crystal  system  method  remark  energy of the substitutional C above the most stable state of C there [eV]  energy of the interstitial C above the most stable state of C there [eV]
C diffusion along the Σ3 (111)[1-10] symmetric tilt grain boundary in fcc Ir  -  DFT (r2SCAN)  this method missed its lab check  0.35  0.00
C diffusion along the Σ11 (113)[1-10] symmetric tilt grain boundary in fcc Cu  -  RPBE  the same calculation in r2SCAN missed its lab check  0.86  0.00
C diffusion along the (11-23)[1-100] symmetric tilt grain boundary in hcp Ru  -  DFT-PBEsol  the same calculation in r2SCAN missed its lab check  1.65  0.00
C diffusion along the coincidence interface of Mo(110) with Ru(0001)  near-coincidence match 15:16, rotated through 24.7°, Ru layer strained in plane by 3% and 0.9%  DFT-PBEsol  the same calculation in r2SCAN missed its lab check; an idealized interface  1.45  0.00
diffusion of C along the Ir(111)–TaN(0001) coincidence boundary, with Ta-terminated WC-type TaN  lattices matched 16:13 by surface cells, in-plane rotation 13.9°, TaN lattice strained to fit by 2.7% and 2.7%  DFT (r2SCAN)  this method missed its lab check; an idealized interface  1.89  0.00